Interstitial H (charge 0; with a neutral H atom or a hole on O) in a-InGaZnO4 (cooling rate 3 K/ps) was studied in HSE06 on r²SCAN geometries (remark: not checked against measurements; a learned potential made the glass; such forms are almost never the stable ones; most sites ionize in HSE06), where its site-averaged root-mean-square width of the overall ESR hyperfine envelope from In, Ga and H nuclei (13 sites) equals 19.9 mT, its second-moment width √M2 of the whole EPR spectrum from In, Ga and H hyperfine couplings (lowest of 13 sites) equals 15.8 mT, its second-moment width √M2 of the whole EPR spectrum from In, Ga and H hyperfine couplings (highest of 13 sites) equals 30.2 mT and its spread in overall ESR rms width from combined In, Ga and H hfs (1σ over 13 sites) equals 3.7 mT.